When Cr5Te6Se2 (C2/m) is calculated with r2SCAN meta-GGA, the magnetisation is 0.53 T and the spin polarisation at Fermi level is 46 %. We ran r2SCAN meta-GGA on orthorhombic Co6Fe5Mn (Immm) and found that its magnetisation is 2.42 T and its spin polarisation at Fermi level is 45 %. We ran r2SCAN meta-GGA on monoclinic CuMnS3Tl (P2_1/m) and found that its magnetisation is 0.30 T and its spin polarisation at Fermi level is 63 %. When monoclinic ORh2Sc6 (P2_1/c) is calculated with r2SCAN meta-GGA, the magnetisation is 0.063 T and the spin polarisation at Fermi level is -9 %. We ran r2SCAN meta-GGA on rhombohedral GdSn4Ti6 (R-3m) and found that its magnetisation is 0.028 T and its spin polarisation at Fermi level is 39 %. When W5Mn (Cmmm) is calculated with r2SCAN meta-GGA, the magnetisation is 0.26 T and the spin polarisation at Fermi level is 36 %. We ran r²SCAN+U on PuClF2 (Cmcm) and found that its magnetisation is 0.83 T. When NpCr2Si2C (P4/mmm) is calculated with r2SCAN meta-GGA, the magnetisation is 0.99 T and the spin polarisation at Fermi level is 19 %. We ran r2SCAN meta-GGA on monoclinic CuHfSc (C2/m) and found that its magnetisation is 0.15 T and its spin polarisation at Fermi level is -1 %. When monoclinic CeNpS6Sr2 (P2_1/c) is calculated with r²SCAN+rVV10, the magnetisation is 0.13 T. We ran r²SCAN+rVV10 on triclinic Br8FTc2 (P-1) and found that its magnetisation is 0.19 T and its spin polarisation at Fermi level is 100 %. When LaAgCu2F8 (I-4) is calculated with r²SCAN+U, the magnetisation is 0.14 T. When RbNpVO6 (C2) is calculated with r2SCAN meta-GGA, the magnetisation is 0.069 T. We ran r2SCAN meta-GGA on TiTcBe4 (F-43m) and found that its magnetisation is 0.028 T and its spin polarisation at Fermi level is -11 %. When Y2NpPuO8 (Pmmm) is calculated with r2SCAN meta-GGA, the magnetisation is 0.39 T. We ran r2SCAN meta-GGA on orthorhombic FeNi2Pd6 (Fmmm) and found that its magnetisation is 0.67 T and its spin polarisation at Fermi level is -60 %. We ran r²SCAN+rVV10 on orthorhombic Am3AsSe2 (Immm) and found that its magnetisation is 1.46 T and its spin polarisation at Fermi level is 100 %. When FePt12In3 (P4/mmm) is calculated with r2SCAN meta-GGA, the magnetisation is 0.24 T and the spin polarisation at Fermi level is 0.0 %. We ran r2SCAN meta-GGA on tetragonal CrPd14Te (P4/mmm) and found that its magnetisation is 0.13 T and its spin polarisation at Fermi level is 31 %. When trigonal Ir2Ti3V (P-3m1) is calculated with r2SCAN meta-GGA, the magnetisation is 0.13 T and the spin polarisation at Fermi level is -74 %. We ran r2SCAN meta-GGA on hexagonal Al3Fe2Ti3 (P-62m) and found that its magnetisation is 0.17 T and its spin polarisation at Fermi level is -13 %. When K2PtNpO6 (I4/mmm) is calculated with r2SCAN meta-GGA, the magnetisation is 0.073 T and the spin polarisation at Fermi level is -93 %. We ran r2SCAN meta-GGA on Sc3ZnGa (Cmcm) and found that its magnetisation is 0.20 T and its spin polarisation at Fermi level is 7 %. When FeCo3 (I4/mmm) is calculated with r2SCAN meta-GGA, the magnetisation is 2.14 T and the spin polarisation at Fermi level is -57 %.